Relaxed structures from a DFT study of these cases:
- an O vacancy with added N near the interface of SiO2 on Si(001) (model 3)
- an O vacancy near the interface of SiO2 on Si(001) (model 3)

They can include metastable forms and reference structures, such as a clean host or a free molecule. Learned potentials proposed many of the starting structures, and made any amorphous part.

A periodic cell (H6NO68Si133, net moment 1 μB), relaxed in r2SCAN:
208
Lattice="10.8886 0 0 0 10.8886 0 0.5359 0.1607 30.0152" pbc="T T T"
O 2.812 8.188 0.149
O 8.324 2.697 0.245
Si 4.392 4.102 0.632
Si 1.66 7.096 0.607
Si 3.93 9.313 0.62
Si 1.275 1.289 0.718
Si 9.138 9.091 0.729
Si 7.247 1.562 0.776
Si 9.436 3.765 0.838
Si 7.446 7.37 0.759
Si 2.81 5.402 1.848
Si 5.57 8.199 1.939
Si 2.819 0.026 1.964
Si 8.314 5.51 1.961
Si 0.083 8.197 1.963
Si 5.666 2.762 2.054
Si 8.294 10.832 2.089
Si 10.925 2.608 2.189
Si 4.217 1.374 3.325
Si 1.479 4.08 3.325
Si 4.209 6.751 3.26
Si 1.445 9.558 3.342
Si 6.973 4.154 3.396
Si 9.704 6.78 3.372
Si 6.833 9.555 3.405
Si 9.619 1.249 3.52
Si 2.835 8.14 4.632
Si 2.843 2.725 4.689
Si 0.146 5.421 4.736
Si 5.538 5.449 4.719
Si 8.265 8.151 4.688
Si 5.518 0.026 4.763
Si 8.275 2.719 4.757
Si 0.132 10.828 4.817
Si 1.49 1.362 6.086
Si 6.899 1.374 6.114
Si 4.193 4.07 6.081
Si 9.661 4.059 6.094
Si 1.5 6.803 6.065
Si 6.902 6.808 6.071
Si 4.156 9.502 6.059
Si 9.615 9.476 6.111
Si 2.846 5.444 7.44
Si 8.253 5.415 7.41
Si 10.993 8.122 7.444
Si 5.538 8.169 7.433
Si 2.818 10.867 7.438
Si 5.535 2.712 7.466
Si 11.01 2.697 7.457
Si 8.268 10.874 7.454
Si 4.182 1.324 8.808
Si 9.637 1.339 8.823
Si 1.488 4.066 8.79
Si 6.909 4.07 8.811
Si 4.2 6.804 8.821
Si 9.603 6.761 8.772
Si 1.45 9.512 8.797
Si 6.886 9.526 8.813
Si 10.955 5.39 10.103
Si 8.242 8.122 10.132
Si 2.852 2.71 10.156
Si 8.249 2.691 10.175
Si 5.567 5.438 10.18
Si 2.822 8.176 10.168
Si 5.525 10.871 10.198
Si 10.992 10.855 10.182
Si 1.395 6.782 11.418
Si 1.508 1.339 11.504
Si 9.632 4.046 11.51
Si 4.217 4.069 11.535
Si 9.574 9.48 11.49
Si 6.864 1.361 11.567
Si 6.924 6.78 11.568
Si 4.186 9.506 11.592
Si 2.732 5.418 12.746
Si 10.975 2.641 12.825
Si 10.927 8.094 12.812
Si 8.324 5.424 12.907
Si 8.171 10.779 12.859
Si 2.875 10.946 12.942
Si 5.573 2.77 12.994
Si 5.544 8.103 12.96
Si 9.594 1.23 14.104
Si 1.442 4.035 14.133
Si 1.398 9.5 14.06
Si 3.976 6.807 14.162
Si 7.07 4.067 14.349
Si 9.644 6.779 14.305
Si 4.249 1.414 14.401
Si 6.848 9.487 14.367
Si 10.935 10.753 15.424
Si 2.718 8.271 15.469
Si 8.42 2.574 15.579
Si 3.059 3.082 15.578
Si 11.071 5.397 15.567
Si 8.275 8.122 15.684
Si 5.611 10.95 15.81
Si 4.052 5.177 15.91
O 1.131 0.884 16.128
Si 6.303 5.085 16.36
Si 10.149 3.627 16.769
Si 1.747 6.646 16.824
Si 4.054 9.546 16.89
Si 9.493 9.66 16.921
Si 7.384 1.112 17.121
O 2.444 2.757 17.104
O 3.09 5.738 17.132
Si 0.956 2.073 17.221
N 6.054 3.767 17.33
Si 7.117 7.015 17.441
O 8.438 10.785 17.464
H 3.16 10.377 17.75
H 9.713 4.02 18.121
O 10.11 8.906 18.242
O 1.201 7.149 18.262
Si 5.446 8.412 18.374
O 0.537 1.318 18.594
O 7.187 1.822 18.593
Si 6.647 3.36 18.832
Si 10.776 7.656 19.042
O 9.769 6.391 19.174
O 6.035 9.753 19.157
O 7.834 4.404 19.32
Si 8.195 5.996 19.357
O 4.789 7.469 19.548
O 5.565 3.326 20.031
Si 10.991 1.286 20.151
O 9.392 1.137 20.428
O 0.371 8.192 20.484
O 4.775 0.847 20.552
Si 5.705 10.419 20.607
O 0.584 2.686 20.762
O 0.793 10.849 20.807
O 7.837 6.489 20.871
Si 4.709 2.398 21.029
O 3.181 2.877 21.013
Si 4.587 7.713 21.142
O 7.098 10.846 21.281
O 1.637 5.009 21.388
Si 11.043 9.489 21.423
Si 8.652 0.214 21.548
O 3.067 7.319 21.515
O 4.92 9.272 21.459
Si 1.763 3.387 21.6
O 9.438 9.686 21.581
O 5.547 6.765 22.022
Si 2.363 6.11 22.322
Si 7.038 6.199 22.251
O 5.338 2.559 22.519
O 7.021 4.618 22.625
O 0.822 9.223 22.863
O 8.79 0.909 22.996
O 1.506 2.921 23.121
O 3.502 5.265 23.105
O 1.372 6.718 23.437
Si 6.238 3.486 23.492
O 7.666 7.02 23.493
H 1.983 3.329 23.851
Si 0.688 8.072 23.987
O 7.226 2.523 24.332
O 10.041 7.73 24.265
Si 8.126 1.184 24.435
O 5.325 4.245 24.598
Si 3.958 5.093 24.634
Si 8.616 7.234 24.778
O 7.236 10.782 24.902
O 2.758 4.229 25.313
O 4.146 6.533 25.328
O 1.365 8.579 25.345
O 9.342 1.451 25.468
O 8.746 5.812 25.559
O 5.505 8.806 25.71
O 8.042 8.387 25.769
Si 6.934 9.56 25.933
H 2.85 10.571 25.861
O 0.774 2.688 26.14
Si 4.609 7.642 26.416
Si 2.184 9.41 26.461
Si 10.174 2.217 26.612
Si 2.045 3.567 26.603
O 9.377 3.584 26.994
Si 8.986 5.161 27.02
O 3.309 8.375 27.049
O 3.128 2.608 27.319
O 5.291 4.157 27.413
O 6.939 10.203 27.425
O 5.459 6.834 27.546
O 1.64 4.767 27.596
O 1.161 9.936 27.605
O 5.38 1.448 27.735
O 10.19 6.008 27.727
O 10.368 1.146 27.823
O 7.622 5.311 27.867
Si 4.572 2.819 28.004
Si 6.039 5.431 28.113
Si 6.15 0.233 28.492
Si 0.593 5.508 28.573
Si 11.037 10.75 28.569
O 9.923 9.724 29.167
O 1.387 6.715 29.292
H 7.691 7.295 29.342
O 5.093 10.187 29.296
O 7.206 0.924 29.492
O 4.409 3.107 29.592
O 10.936 4.427 29.636
H 2.341 2.389 29.742
O 5.76 5.346 29.716
O 0.921 0.356 29.897

A periodic cell (H6NO68Si133, charge +1), relaxed in r2SCAN:
208
Lattice="10.8886 0 0 0 10.8886 0 0.5359 0.1607 30.0152" pbc="T T T"
O 2.815 8.212 0.132
O 8.325 2.724 0.247
Si 1.661 7.123 0.591
Si 3.933 9.337 0.602
Si 1.287 1.307 0.702
Si 4.41 4.113 0.654
Si 9.155 9.104 0.744
Si 7.26 1.58 0.777
Si 9.435 3.79 0.843
Si 7.464 7.392 0.758
Si 2.825 5.432 1.836
Si 2.841 0.059 1.95
Si 5.587 8.234 1.916
Si 8.332 5.54 1.965
Si 0.108 8.227 1.968
Si 5.695 2.787 2.067
Si 8.323 10.861 2.085
Si 0.058 2.638 2.172
Si 4.237 6.788 3.239
Si 4.24 1.402 3.316
Si 1.504 4.11 3.309
Si 1.475 9.594 3.332
Si 7.003 4.188 3.397
Si 9.732 6.808 3.366
Si 6.855 9.585 3.385
Si 9.65 1.283 3.51
Si 2.877 8.182 4.613
Si 5.554 0.064 4.743
Si 2.879 2.766 4.674
Si 8.319 2.763 4.744
Si 0.186 5.458 4.721
Si 5.58 5.504 4.704
Si 8.297 8.193 4.665
Si 0.171 10.872 4.804
Si 1.546 6.845 6.039
Si 4.2 9.544 6.039
Si 1.532 1.406 6.07
Si 6.939 1.418 6.084
Si 4.237 4.126 6.051
Si 9.711 4.1 6.08
Si 6.956 6.853 6.064
Si 9.649 9.517 6.082
Si 0.174 2.748 7.442
Si 5.598 2.784 7.426
Si 2.894 5.494 7.415
Si 8.335 5.475 7.401
Si 0.155 8.174 7.402
Si 5.589 8.222 7.411
Si 2.874 10.919 7.413
Si 8.313 10.927 7.419
Si 4.234 1.415 8.753
Si 9.685 1.384 8.788
Si 1.549 4.117 8.772
Si 6.986 4.127 8.777
Si 9.707 6.813 8.768
Si 4.25 6.856 8.789
Si 1.495 9.56 8.753
Si 6.939 9.587 8.78
Si 5.586 0.097 10.125
Si 2.912 2.77 10.138
Si 8.341 2.761 10.146
Si 0.194 5.459 10.124
Si 5.634 5.491 10.127
Si 2.86 8.23 10.121
Si 8.324 8.19 10.075
Si 11.055 10.914 10.137
Si 9.666 9.528 11.442
Si 1.552 1.396 11.477
Si 6.927 1.451 11.511
Si 4.299 4.127 11.498
Si 9.75 4.096 11.493
Si 1.553 6.816 11.485
Si 7 6.847 11.478
Si 4.186 9.654 11.456
Si 5.597 8.294 12.7
Si 8.389 5.463 12.819
Si 11.003 8.133 12.784
Si 8.289 10.902 12.752
Si 2.87 0.098 12.92
Si 0.24 2.738 12.854
Si 2.986 5.506 12.852
Si 5.622 2.833 12.958
Si 9.649 1.351 14.066
Si 4.32 7.004 14.15
Si 1.437 9.503 14.099
Si 6.89 9.593 14.125
Si 1.649 4.123 14.195
Si 9.697 6.793 14.238
Si 4.265 1.457 14.342
Si 7.06 4.217 14.298
Si 8.024 7.998 15.426
Si 10.789 10.677 15.399
Si 8.423 2.707 15.522
Si 11.137 5.413 15.538
Si 6.16 6.135 15.452
Si 2.841 8.259 15.478
Si 5.618 10.921 15.62
Si 3.16 3.052 15.726
O 0.931 0.684 16.315
Si 10.186 3.65 16.748
Si 4.4 4.842 16.814
Si 1.802 6.632 16.807
Si 7.249 1.192 16.887
Si 4.114 9.609 16.873
Si 9.16 9.582 16.87
O 2.405 2.578 17.14
Si 0.876 1.986 17.278
O 3.107 5.728 17.288
O 8.257 10.861 17.396
H 3.256 10.539 17.661
Si 6.383 6.306 17.869
O 6.663 2.098 18.123
H 9.766 4.071 18.094
N 5.551 4.719 18.092
O 1.053 7.217 18.125
O 9.855 8.878 18.169
Si 5.215 8.336 18.495
O 0.452 1.395 18.712
Si 6.408 3.483 18.947
Si 10.607 7.643 18.927
O 9.595 6.368 19.006
O 5.981 9.555 19.32
O 7.832 4.195 19.361
Si 8.129 5.81 19.431
O 4.272 7.602 19.614
Si 10.894 1.23 20.251
O 5.582 3.094 20.252
O 11.087 8.131 20.38
O 9.283 1.06 20.455
O 4.66 0.669 20.681
Si 5.635 10.27 20.757
O 0.683 10.749 20.821
O 0.482 2.57 20.982
O 7.904 6.279 20.968
O 3.106 2.746 21.066
Si 4.615 2.213 21.19
Si 4.404 7.643 21.235
Si 10.933 9.374 21.409
O 7.018 10.799 21.37
O 1.586 4.882 21.531
Si 8.582 0.143 21.611
O 9.338 9.6 21.615
Si 1.72 3.259 21.743
O 2.931 7.263 21.75
O 4.894 9.135 21.657
O 5.479 6.577 21.788
Si 6.932 6.05 22.258
Si 2.275 5.988 22.49
O 6.883 4.476 22.635
O 5.195 2.396 22.693
O 0.756 9.023 22.805
O 8.786 0.85 23.04
O 3.487 5.184 23.194
O 1.566 2.783 23.27
O 7.441 6.906 23.532
Si 6.155 3.364 23.575
O 1.255 6.553 23.602
H 2.031 3.227 23.986
Si 0.541 7.952 24
O 9.862 7.661 24.138
O 7.206 2.448 24.378
Si 8.125 1.124 24.484
O 5.303 4.162 24.695
Si 3.952 5.032 24.724
Si 8.479 7.152 24.755
O 7.236 10.716 24.92
O 2.738 4.191 25.389
O 4.166 6.495 25.355
O 1.131 8.528 25.374
O 9.339 1.416 25.508
O 8.697 5.744 25.535
H 2.737 10.463 25.701
O 7.947 8.298 25.775
O 5.433 8.824 25.767
Si 6.894 9.519 25.965
O 0.744 2.686 26.225
Si 4.547 7.636 26.444
Si 2.066 9.363 26.402
Si 10.137 2.208 26.662
Si 2.026 3.546 26.686
O 9.314 3.564 27.021
Si 8.951 5.147 27.018
O 3.189 8.326 26.992
O 3.117 2.588 27.389
O 5.251 4.188 27.447
O 6.949 10.192 27.442
O 5.392 6.862 27.603
O 1.134 9.978 27.575
O 5.414 1.476 27.731
O 1.655 4.777 27.651
O 10.18 5.995 27.685
O 10.318 1.156 27.886
O 7.591 5.354 27.86
Si 4.577 2.824 28.036
Si 6.011 5.46 28.137
Si 6.16 0.247 28.492
Si 0.573 5.537 28.572
Si 11.029 10.758 28.581
O 9.937 9.713 29.179
O 1.349 6.76 29.291
H 7.728 7.311 29.338
O 5.079 10.214 29.275
O 7.211 0.925 29.508
O 4.443 3.096 29.629
O 10.912 4.466 29.637
H 2.339 2.406 29.72
O 5.775 5.361 29.744
O 0.94 0.353 29.899

A periodic cell (H6NO68Si133, charge +1), relaxed in r2SCAN:
208
Lattice="10.8886 0 0 0 10.8886 0 0.5359 0.1607 30.0152" pbc="T T T"
O 8.325 2.694 0.245
O 2.817 8.183 0.152
Si 4.4 4.107 0.621
Si 1.663 7.092 0.607
Si 3.936 9.307 0.622
Si 1.288 1.285 0.715
Si 9.145 9.095 0.734
Si 7.25 1.556 0.772
Si 9.439 3.767 0.826
Si 7.455 7.371 0.763
Si 2.822 5.401 1.852
Si 5.579 8.197 1.944
Si 2.828 0.023 1.967
Si 8.322 5.509 1.965
Si 0.091 8.198 1.968
Si 5.671 2.765 2.05
Si 8.3 10.834 2.096
Si 0.043 2.609 2.179
Si 4.224 1.374 3.326
Si 1.488 4.075 3.325
Si 4.223 6.748 3.271
Si 1.455 9.557 3.35
Si 6.98 4.152 3.4
Si 9.712 6.78 3.376
Si 6.842 9.552 3.411
Si 9.63 1.254 3.522
Si 2.848 8.139 4.64
Si 2.849 2.72 4.697
Si 0.156 5.419 4.738
Si 5.554 5.448 4.737
Si 8.275 8.151 4.696
Si 5.527 0.026 4.765
Si 8.287 2.723 4.762
Si 0.142 10.833 4.825
Si 1.5 1.36 6.107
Si 6.909 1.374 6.113
Si 4.198 4.066 6.09
Si 9.673 4.062 6.104
Si 1.511 6.799 6.069
Si 6.926 6.807 6.094
Si 4.171 9.501 6.069
Si 9.626 9.478 6.119
Si 8.29 5.422 7.443
Si 11.009 8.121 7.448
Si 5.551 8.167 7.448
Si 5.548 2.709 7.469
Si 11.018 2.706 7.476
Si 2.847 5.438 7.451
Si 2.834 10.859 7.455
Si 8.273 10.877 7.458
Si 4.202 1.321 8.819
Si 9.634 1.347 8.83
Si 1.489 4.075 8.825
Si 6.916 4.074 8.812
Si 4.206 6.792 8.826
Si 9.656 6.765 8.817
Si 1.468 9.492 8.812
Si 6.905 9.525 8.825
Si 8.265 8.123 10.144
Si 2.874 2.716 10.162
Si 8.249 2.708 10.186
Si 5.575 5.434 10.188
Si 11.009 5.415 10.198
Si 2.829 8.139 10.192
Si 5.539 10.863 10.215
Si 10.998 10.851 10.165
Si 1.509 1.34 11.473
Si 9.597 4.086 11.541
Si 9.609 9.481 11.493
Si 6.862 1.377 11.574
Si 4.229 4.068 11.561
Si 1.499 6.755 11.574
Si 6.926 6.788 11.563
Si 4.206 9.459 11.586
Si 11 2.681 12.773
Si 8.195 10.807 12.823
Si 10.951 8.108 12.854
Si 2.85 10.892 12.876
Si 5.566 2.781 13.019
Si 2.91 5.414 12.954
Si 8.255 5.443 12.964
Si 5.548 8.063 12.981
Si 9.611 1.289 14.04
Si 1.457 9.473 14.125
Si 1.443 4.032 14.163
Si 4.242 1.31 14.33
Si 9.621 6.811 14.316
Si 6.882 9.496 14.284
Si 6.942 4.139 14.454
Si 4.288 6.666 14.462
Si 10.966 10.85 15.389
Si 2.505 2.391 15.486
Si 8.426 2.649 15.505
Si 2.825 8.198 15.491
Si 11.034 5.405 15.561
Si 8.311 8.248 15.673
Si 5.594 10.876 15.718
O 1.168 1.216 15.978
Si 5.732 5.444 16.107
Si 10.046 3.726 16.838
Si 1.688 6.659 16.791
Si 7.279 1.199 16.913
Si 3.99 9.616 16.909
Si 9.46 9.854 16.961
O 2.401 2.776 17.138
O 2.936 5.672 17.142
Si 6.954 7.153 17.267
Si 0.839 2.215 17.358
O 8.378 0.096 17.468
N 5.189 4.449 17.507
H 3.069 10.565 17.605
O 6.746 2.154 18.127
H 9.599 4.09 18.188
O 1.059 7.265 18.161
Si 3.623 4.746 18.327
O 10.034 9.095 18.29
Si 5.402 8.531 18.372
O 0.443 1.214 18.544
Si 6.271 3.634 18.614
O 7.572 4.565 18.948
O 9.586 6.517 18.976
Si 10.648 7.745 18.978
Si 8.004 6.134 19.169
O 6.055 9.813 19.181
O 4.785 7.516 19.518
O 5.468 3.39 19.994
Si 10.933 1.24 20.142
O 9.335 1.133 20.427
O 4.765 0.89 20.517
O 11.139 8.157 20.456
O 0.598 2.657 20.645
Si 5.673 10.453 20.63
O 7.732 6.467 20.741
O 0.735 10.807 20.776
Si 4.689 2.425 21.04
O 3.148 2.836 21.124
Si 4.553 7.733 21.125
O 7.051 10.875 21.335
O 1.587 4.99 21.38
O 4.848 9.303 21.435
Si 10.977 9.454 21.414
O 3.038 7.29 21.456
Si 8.612 0.221 21.583
Si 1.699 3.371 21.595
O 9.38 9.685 21.593
O 5.533 6.814 22.01
Si 7.025 6.22 22.188
Si 2.342 6.092 22.297
O 5.395 2.567 22.484
O 7.011 4.645 22.578
O 0.802 9.195 22.824
O 8.794 0.926 23.012
O 1.319 2.913 23.09
O 3.491 5.253 23.069
O 1.374 6.714 23.42
O 7.73 7.03 23.392
Si 6.257 3.514 23.475
H 1.789 3.28 23.847
Si 0.695 8.068 23.979
O 7.249 2.565 24.322
O 10.056 7.731 24.281
Si 8.119 1.205 24.451
O 5.319 4.261 24.563
Si 3.94 5.09 24.607
Si 8.61 7.238 24.736
O 7.203 10.814 24.895
O 2.745 4.217 25.282
O 4.124 6.534 25.298
O 1.398 8.608 25.305
O 9.333 1.448 25.486
O 8.715 5.822 25.531
O 8.007 8.399 25.697
O 5.477 8.813 25.69
Si 6.906 9.57 25.909
H 2.872 10.585 25.888
O 0.776 2.688 26.132
Si 4.593 7.636 26.396
Si 2.19 9.418 26.459
Si 10.175 2.226 26.618
Si 2.049 3.569 26.593
O 9.378 3.599 26.974
Si 8.985 5.177 26.996
O 3.296 8.363 27.044
O 3.137 2.617 27.306
O 5.31 4.148 27.399
O 6.93 10.192 27.41
O 5.454 6.825 27.513
O 1.645 4.772 27.582
O 1.141 9.932 27.584
O 5.381 1.441 27.736
O 10.2 6.02 27.689
O 10.375 1.162 27.834
O 7.63 5.329 27.856
Si 4.581 2.818 27.996
Si 6.043 5.432 28.097
Si 6.153 0.224 28.489
Si 0.591 5.514 28.554
Si 11.04 10.755 28.565
O 9.926 9.736 29.175
O 1.386 6.711 29.293
H 7.699 7.293 29.347
O 5.101 10.179 29.298
O 7.214 0.912 29.489
O 4.417 3.112 29.583
O 10.917 4.434 29.611
H 2.36 2.392 29.748
O 5.761 5.353 29.7
O 0.947 0.349 29.884

A periodic cell (H6NO68Si133, charge +1), relaxed in r2SCAN:
208
Lattice="10.8886 0 0 0 10.8886 0 0.5359 0.1607 30.0152" pbc="T T T"
O 2.847 8.157 0.162
O 8.359 2.669 0.251
Si 4.412 4.091 0.627
Si 1.691 7.069 0.616
Si 3.962 9.284 0.633
Si 1.308 1.259 0.718
Si 9.169 9.072 0.738
Si 7.276 1.537 0.773
Si 9.472 3.743 0.832
Si 7.482 7.347 0.772
Si 2.845 5.38 1.867
Si 5.696 2.744 2.047
Si 8.354 5.484 1.969
Si 0.117 8.175 1.971
Si 5.608 8.173 1.953
Si 2.849 10.885 1.974
Si 8.325 10.812 2.098
Si 0.075 2.587 2.188
Si 4.256 1.348 3.327
Si 1.52 4.049 3.338
Si 4.256 6.721 3.28
Si 7.013 4.124 3.4
Si 9.746 6.752 3.381
Si 1.485 9.526 3.357
Si 6.875 9.527 3.418
Si 9.662 1.225 3.525
Si 2.882 8.11 4.649
Si 2.888 2.693 4.702
Si 0.19 5.394 4.747
Si 5.593 5.418 4.741
Si 8.312 8.124 4.7
Si 8.32 2.694 4.765
Si 0.174 10.803 4.83
Si 5.56 10.889 4.769
Si 1.54 1.327 6.106
Si 6.947 1.344 6.12
Si 4.244 4.034 6.096
Si 9.711 4.03 6.107
Si 1.551 6.768 6.081
Si 6.967 6.777 6.096
Si 9.664 9.445 6.127
Si 4.209 9.472 6.074
Si 8.33 5.392 7.445
Si 5.594 8.138 7.45
Si 0.174 2.671 7.474
Si 5.588 2.675 7.483
Si 2.898 5.407 7.457
Si 0.161 8.091 7.459
Si 2.871 10.829 7.459
Si 8.315 10.847 7.464
Si 4.241 1.28 8.831
Si 9.685 1.311 8.832
Si 1.549 4.028 8.819
Si 6.962 4.045 8.817
Si 9.703 6.725 8.822
Si 4.254 6.768 8.833
Si 1.508 9.467 8.822
Si 6.948 9.492 8.83
Si 8.316 8.095 10.144
Si 2.913 2.665 10.181
Si 8.306 2.678 10.18
Si 0.19 5.367 10.181
Si 5.62 5.405 10.192
Si 2.878 8.121 10.199
Si 5.579 10.82 10.227
Si 11.044 10.823 10.184
Si 1.559 1.288 11.518
Si 9.696 4.026 11.525
Si 9.657 9.441 11.505
Si 6.92 1.34 11.557
Si 4.276 4.03 11.556
Si 1.55 6.723 11.556
Si 6.986 6.754 11.562
Si 4.234 9.437 11.623
Si 11.042 2.616 12.824
Si 8.235 10.771 12.822
Si 2.932 5.363 12.94
Si 8.386 5.423 12.906
Si 11.013 8.062 12.853
Si 5.623 2.738 12.993
Si 5.611 8.034 12.988
Si 2.891 10.858 12.958
Si 9.656 1.199 14.078
Si 1.457 4.014 14.182
Si 1.495 9.385 14.174
Si 7.097 4.09 14.329
Si 9.685 6.789 14.331
Si 6.903 9.491 14.298
Si 4.265 1.353 14.354
Si 4.322 6.614 14.452
Si 8.476 2.603 15.51
Si 10.978 10.729 15.456
Si 2.921 2.854 15.591
Si 11.075 5.38 15.609
Si 2.881 8.111 15.559
Si 8.351 8.239 15.655
Si 5.613 10.891 15.726
Si 6.1 5.499 15.983
O 1.126 0.949 16.11
Si 3.899 4.563 16.726
Si 10.125 3.636 16.826
Si 7.301 1.186 16.944
Si 1.724 6.603 16.903
Si 4.038 9.595 16.919
Si 9.455 9.802 16.981
O 2.416 2.645 17.227
Si 0.874 2.04 17.295
N 5.466 4.416 17.295
Si 7.062 7.199 17.309
O 2.914 5.585 17.476
O 8.383 10.952 17.479
H 3.094 10.499 17.634
O 6.79 2.132 18.184
H 9.644 4.003 18.169
O 1.079 7.292 18.212
O 9.972 9.03 18.329
Si 5.448 8.537 18.395
O 0.394 1.22 18.595
Si 6.309 3.632 18.599
O 7.587 4.558 19.002
Si 10.656 7.731 19.034
O 9.648 6.453 19.056
Si 8.056 6.116 19.212
O 6.089 9.833 19.193
O 4.858 7.523 19.545
O 5.311 3.475 19.848
Si 10.875 1.278 20.168
O 4.757 0.941 20.438
O 9.273 1.153 20.439
O 11.148 8.184 20.498
Si 5.653 10.501 20.617
O 0.499 2.705 20.693
O 7.731 6.498 20.758
O 0.678 10.858 20.838
Si 4.622 2.48 20.937
O 3.073 2.863 21.009
Si 4.569 7.775 21.134
O 1.586 5.032 21.347
O 3.056 7.311 21.439
O 4.804 9.362 21.413
Si 10.934 9.486 21.441
O 7 10.925 21.379
Si 8.574 0.226 21.591
Si 1.657 3.409 21.572
O 9.324 9.678 21.566
O 5.555 6.899 22.061
Si 7.031 6.258 22.209
Si 2.345 6.123 22.277
O 5.343 2.649 22.371
O 6.99 4.677 22.567
O 0.736 9.236 22.862
O 8.813 0.889 23.033
O 1.358 2.963 23.086
O 3.482 5.274 23.055
Si 6.22 3.522 23.418
O 1.38 6.752 23.397
O 7.773 7.031 23.412
H 1.842 3.346 23.827
Si 0.702 8.088 23.997
O 7.196 2.533 24.236
Si 8.095 1.201 24.442
O 10.088 7.711 24.363
O 5.293 4.238 24.536
Si 3.927 5.089 24.593
Si 8.627 7.232 24.773
O 7.186 10.81 24.901
O 2.729 4.215 25.264
O 4.128 6.519 25.306
O 1.451 8.629 25.297
O 9.285 1.485 25.495
O 8.709 5.814 25.566
O 8.012 8.4 25.715
O 5.479 8.798 25.691
Si 6.903 9.565 25.915
H 2.919 10.591 25.94
O 0.771 2.67 26.132
Si 4.601 7.621 26.402
Si 2.222 9.419 26.477
Si 10.168 2.219 26.624
Si 2.045 3.559 26.58
O 9.396 3.598 27.009
Si 8.994 5.172 27.029
O 3.311 8.346 27.063
O 3.145 2.619 27.292
O 5.326 4.137 27.4
O 6.929 10.184 27.415
O 5.471 6.812 27.514
O 1.644 4.766 27.566
O 1.157 9.918 27.593
O 5.38 1.43 27.747
O 10.207 6.019 27.723
O 10.371 1.134 27.821
O 7.641 5.314 27.89
Si 4.585 2.812 27.995
Si 6.052 5.42 28.107
Si 6.161 0.217 28.497
Si 0.609 5.499 28.563
Si 11.046 10.739 28.566
O 9.94 9.712 29.177
O 1.418 6.686 29.302
O 5.119 10.167 29.313
H 7.722 7.273 29.356
O 7.231 0.905 29.487
O 4.418 3.108 29.582
O 10.953 4.408 29.618
H 2.387 2.356 29.746
O 5.76 5.346 29.708
O 0.944 0.342 29.888
